Computed values

With DFT (PBEsol), we obtain for a (110) slab of ordered Cd0.5Zn0.5Te (space group Pmc21, orthorhombic) (3.8 Å film) a surface energy per unit area of 0.24 J/m^2. Calculations on a (110) slab of Ir4RhAl5 (space group P4/mmm, tetragonal) (6.3 Å film) with PET-OMat-S (machine-learned potential) yield a surface energy per unit area of 1.87 J/m^2. With HISS, we obtain for a (110) slab of Hf2ZnIn (space group P4/mmm, tetragonal) (4.3 Å film) (remark: doubtful: it includes the strain energy of another functional's geometry) a surface energy per unit area of 1.65 J/m^2. Calculations on a (100) slab of ZrPd2Cu (space group Pmmn, orthorhombic) (9.1 Å film) with DFT-LDA (remark: doubtful: it includes the strain energy of another functional's geometry) yield a surface energy per unit area of 1.90 J/m^2. With PET-MAD-S 1.6 (machine-learned potential), we obtain for a (001) slab of TaW2 (space group C2/m, monoclinic) (12.1 Å film) a surface energy per unit area of 3.47 J/m^2. With HISS, we obtain for a (010) slab of RhPd5 (space group Cmmm, orthorhombic) (11.6 Å film) (remark: doubtful: it includes the strain energy of another functional's geometry) a surface energy per unit area of 1.38 J/m^2. Calculations on a (11-20) slab of NbAuAl (space group P-6m2, hexagonal) (10.9 Å film) with r2SCAN+D3(BJ)+SOC (remark: doubtful: it includes the strain energy of another functional's geometry) yield a surface energy per unit area of 2.17 J/m^2. Calculations on a (110) slab of YNpSb2 (space group P4/mmm, tetragonal) (6.1 Å film) with WC (remark: doubtful: it includes the strain energy of another functional's geometry) yield a surface energy per unit area of 0.67 J/m^2. Calculations on a (100) slab of HfCuSiAs (space group P4/nmm, tetragonal) (3.6 Å film) with rMS-RPBEl (remark: doubtful: it includes the strain energy of another functional's geometry) yield a surface energy per unit area of 1.43 J/m^2. With DFT (r2SCAN), we obtain for a (110) slab of Ba2SrIn (space group I-4, tetragonal) (10.0 Å film) (remark: doubtful: it includes the strain energy of another functional's geometry) a surface energy per unit area of 0.41 J/m^2. Calculations on a (001) slab of Hf2TiNi2 (space group Immm, orthorhombic) (12.6 Å film) with PET-OMat-S (machine-learned potential) yield a surface energy per unit area of 1.66 J/m^2. With vdW-DF2, we obtain for a (010) slab of ZrPdSn (space group Pnma, orthorhombic) (9.0 Å film) (remark: doubtful: it includes the strain energy of another functional's geometry) a surface energy per unit area of 0.87 J/m^2. Calculations on a (100) slab of Ti4MoN4 (space group I4/m, tetragonal) (6.6 Å film) with DFT (r2SCAN) yield a surface energy per unit area of 2.46 J/m^2. With DFT (r2SCAN), we obtain for a (100) slab of ordered In0.5Ga0.5As (space group P-4m2, tetragonal) (18.7 Å film) a surface energy per unit area of 0.61 J/m^2. With HSE12s, we obtain for the (100) surface of WV2O6 (space group P42/mnm) (9.3 Å film) (remark: doubtful: it includes the strain energy of another functional's geometry) a surface energy per unit area of 1.52 J/m^2. With hybrid DFT (HSE06), we obtain for a (001) slab of Pd3AgZn (space group C2/m, monoclinic) (21.1 Å film) (remark: doubtful: it includes the strain energy of another functional's geometry) a surface energy per unit area of 1.23 J/m^2. Calculations on the (110) surface of ScAg8Zn2 (space group C2/m) (11.9 Å film) with HSEsol (remark: doubtful: it includes the strain energy of another functional's geometry) yield a surface energy per unit area of 1.35 J/m^2. With DFT-LDA, we obtain for a (11-20) slab of CsGaBiH (space group P3m1, trigonal) (6.8 Å film) (remark: doubtful: it includes the strain energy of another functional's geometry) a surface energy per unit area of 0.43 J/m^2. Calculations on a (100) slab of Sc6RuCo (space group I4/mmm, tetragonal) (11.1 Å film) with MACE-MPA-0 (machine-learned potential) yield a surface energy per unit area of 1.15 J/m^2. With SevenNet-0 (machine-learned potential), we obtain for the (110) surface of RuRh3 (space group P4/mmm) (3.8 Å film) a surface energy per unit area of 1.89 J/m^2. With hybrid DFT (HSE06), we obtain for a (11-20) slab of BaTlAs (space group P3m1, trigonal) (4.6 Å film) (remark: doubtful: it includes the strain energy of another functional's geometry) a surface energy per unit area of 0.44 J/m^2. With BEEF-vdW, we obtain for a (110) slab of ordered CoGe0.2Si0.8 (space group P4/m, tetragonal) (18.1 Å film) (remark: doubtful: it includes the strain energy of another functional's geometry) a surface energy per unit area of 1.02 J/m^2. With DFT-LDA, we obtain for the (11-20) surface of MgSc4AgZn2 (space group R-3m) (9.6 Å film) (remark: doubtful: it includes the strain energy of another functional's geometry) a surface energy per unit area of 1.57 J/m^2. With EAM (force field), we obtain for a (11-20) slab of CoCuAl3 (space group R3m, rhombohedral) (6.8 Å film) a surface energy per unit area of 1.31 J/m^2.